DFT (r2SCAN) predicts that Y2IrZn in Fm-3m has a states at Fermi level with spin-orbit coupling of 0.52 per eV per atom and a cohesive energy with spin-orbit coupling of 4.66 eV/atom.
DFT (r2SCAN) gives Hf3Ag2 in I4/mmm a states at Fermi level with spin-orbit coupling of 0.91 per eV per atom.
r2SCAN+rVV10 predicts that Y6TiBi2 in P-62m has a states at Fermi level with spin-orbit coupling of 0.72 per eV per atom.
r2SCAN+rVV10 predicts that CsMnUTe3 in Cmcm has a states at Fermi level with spin-orbit coupling of 0.27 per eV per atom.